Calculated properties

When the gas-phase oxidative addition Mo(EtCp)2 + H2O → MoH(EtCp)2(OH) is calculated with ωB97X-D3(BJ), the O-H distance (broken bond, in the product) is 2.39 Å, the O-H Mayer bond order (broken bond, in the product) is 0.00, the Mo-O distance (new bond in the product) is 2.03 Å, the Mo-O Mayer bond order (new bond in the product) is 0.83, the Mo-H distance (new bond in the product) is 1.66 Å and the Mo-H Mayer bond order (new bond in the product) is 0.85. When the reactant complex of the gas-phase oxidative addition IrCp + CH3OH → IrH(CH3O)Cp (in the S = 1 spin state) is calculated with ωB97X-D3(BJ), the O-H distance (bond that the reaction breaks) is 0.96 Å, the O-H Mayer bond order (bond that the reaction breaks) is 0.95, the Ir-O distance (bond that the reaction forms) is 2.16 Å, the Ir-O Mayer bond order (bond that the reaction forms) is 0.31, the Ir-H distance (bond that the reaction forms) is 2.63 Å and the Ir-H Mayer bond order (bond that the reaction forms) is 0.00. We ran ωB97X-D3(BJ) on the gas-phase oxidative addition Ru(cymene) + CH3OH → RuH(cymene)(CH3O) (cymene: p-cymene) and found that its O-H distance (broken bond, in the product) is 2.52 Å, its O-H Mayer bond order (broken bond, in the product) is 0.00, its Ru-O distance (new bond in the product) is 1.91 Å, its Ru-O Mayer bond order (new bond in the product) is 0.78, its Ru-H distance (new bond in the product) is 1.61 Å and its Ru-H Mayer bond order (new bond in the product) is 0.94. When the pre-reaction complex of the gas-phase oxidative addition Ir(Me-amd)(CO)<sub>2</sub> + CH<sub>3</sub>OH → IrH(Me-amd)(CH<sub>3</sub>O)(CO)<sub>2</sub> (singlet; Me-amd: N,N'-dimethylacetamidinate) is calculated with ωB97X-D3(BJ), the O-H distance (bond that the reaction breaks) is 0.97 Å, the O-H Mayer bond order (bond that the reaction breaks) is 0.90, the Ir-O distance (bond that the reaction forms) is 3.37 Å, the Ir-O Mayer bond order (bond that the reaction forms) is 0.00, the Ir-H distance (bond that the reaction forms) is 2.45 Å and the Ir-H Mayer bond order (bond that the reaction forms) is 0.11. We ran ωB97X-D3(BJ) on the oxidative addition RhCl(PF3)(g) + CH3OH(g) → RhH(CH3O)Cl(PF3)(g) and found that its O-H distance (broken bond, in the product) is 2.58 Å, its O-H Mayer bond order (broken bond, in the product) is 0.02, its Rh-O distance (new bond in the product) is 1.89 Å, its Rh-O Mayer bond order (new bond in the product) is 0.81, its Rh-H distance (new bond in the product) is 1.50 Å and its Rh-H Mayer bond order (new bond in the product) is 0.91.